Formula	Space group	Case	Method	Remark	Result	measured
IrAgCuAl5 intermetallic	P3m1	-	WC	-	calculated energy band gap 0.00 eV	-
Co4Ag3 intermetallic	R-3m	+1.5% uniaxial strain along [11-20], other dimensions held	EAM (force field)	-	strain-induced change in total energy 2.153 meV atom⁻¹; applied uniaxial stress (σ > 0 for tension) 3.264 GPa	-
Fe4CoIn2	R-3m	-1.5% uniaxial strain along [0001]	r²SCAN	-	mean density of states in a window of roughly ±0.2 eV centred on E_F 0.569 states/eV per atom; spin polarisation in the vicinity of the Fermi level -39.97 %; largest local magnetic moment (spin contribution) 2.712 Bohr magnetons	-
ScSnH5	Immm	-	PBEsol	-	volume per atom 12.7 Å^3/atom	-
SnSi5C2	Pmm2	-	r2SCAN+rVV10	-	optical reflectivity at a wavelength of 589 nm 57.18 %; 589 nm refractive index 3.658; imaginary part of the refractive index at 589 nm 3.532; 193 nm refractive index 1.037; imaginary part of the refractive index at 193 nm 2.620	-
Sr2ZrPd3Sb4 (strontium zirconium palladium antimonide)	P-4m2	-	LDA (VWN)	-	mean density of states in a window of roughly ±0.2 eV centred on E_F 0.411 states/eV per atom	-
Cs2NiBr5	P4/mmm	-	WC	-	largest local magnetic moment (spin contribution) 0.394 Bohr magnetons	-
YMnFeSi2 (yttrium manganese iron silicide)	F222	at 12 GPa	LDA	-	calculated energy band gap 0.00 eV	-
Na3CaYTe4 (sodium calcium yttrium telluride)	P-43m	-	PET-OMat-S (machine-learned potential)	-	minimum optical phonon frequency ω_min at the Γ point (imaginary modes negative) 21.66 cm-1	-
AgInTe2 (silver indium telluride)	I-42d	at 2 GPa	HSE12	-	calculated smallest direct gap 1.360 eV	AgInTe2 (I-42d) at ambient pressure: smallest direct gap = 1.12 eV (300 K, absorption)
C18H10Cl2	P-1	at 1 GPa	HSE06+D3	-	calculated smallest direct gap 1.743 eV	-
Mg2In2S3Te2	P-3m1	-	BEEF-vdW	-	formation energy from the elements -0.83 eV/atom	-
V5S2 (vanadium sulfide)	I4/mmm	-	rVV10	without LO-TO splitting	highest Γ-point phonon frequency 355 cm-1	-
MnIr3 intermetallic	I4/mmm	spins 120° spiral	PBEsol	-	average nearest-neighbor distance 2.669 angstrom	-
HfSnPt2S8 (hafnium tin platinum sulfide)	C2/c	-	r²SCAN	doubtful	effective mass of electrons 0.47 m_e	-
Sr2Ti3O8 (strontium titanium oxide)	C2/m	-	rMS-RPBEl	-	median optical transition energy 7.113 eV	-